## monoclinic Ga3AgPtPd3La2 [Cm, no. 8]
PBEsol results
smallest first-neighbour distance of platinum: 2.502 Å
longest Pt–X distance (X = first-shell neighbor): 3.081 Å

## monoclinic PtSnZrSe3Te3 [Cm, no. 8]
r²SCAN+D3(BJ) results
smallest first-neighbour distance of platinum: 2.525 Å
longest Pt–X distance (X = first-shell neighbor): 2.677 Å

## monoclinic Pt5Cr [Pm, no. 6]
PBEsol results
smallest first-neighbour distance of platinum: 2.631 Å
longest Pt–X distance (X = first-shell neighbor): 2.891 Å